Computed values

GW (G0W0 from PBE) gives rock-salt lithium iodide (under biaxial strain of -3% in the (001) plane, other dimensions fixed) a calculated min. direct gap of 6.333 eV. As measured, unstrained LiI (NaCl structure, Fm-3m) has a band gap of 6.1 eV.

PBE+U gives Gd2Rh5B4 in Fmmm a formation enthalpy of -0.7 eV/atom.